Simulation summary

compound, symmetry, system, functional, defect formation energy [eV]
orthorhombic W3Mo2GeSi9, Fmm2, "neutral molybdenum vacancy, 45-atom supercell, referenced to the pure elements", r2SCAN+rVV10, 3.8